Simulation summary

Calculations on the initial uptake of bis(ethylcyclopentadienyl)ruthenium after the inhibitor 3-hexyne (100 Pa; a layer with a one-molecule gap in each cell wherever it stays) on bare Ru(0001) versus amorphous Si3N4 with surface densities of 4.3 nm⁻² NH2 and 4.3 nm⁻² NH (precursor at 10 Pa) with transition-state theory on optB88-vdW//r²SCAN+rVV10 (no better than guessing on published processes) (remark: r2SCAN+rVV10 missed its lab check on sticking probabilities; first steps on ideal surfaces, not a film's selectivity; one patch of a glass that a learned potential made; the slab has a lower form; this approach missed its lab check on selectivity; uptake on Ru(0001) is rough; uptake on Si3N4 is rough) yield a log10 of the Ru(0001)/Si3N4 uptake rate ratio at 150 °C of 14.8, a log10 of the Ru(0001)/Si3N4 uptake rate ratio at 250 °C of 12.0 and a log10 of the Ru(0001)/Si3N4 uptake rate ratio at 350 °C of 10.0.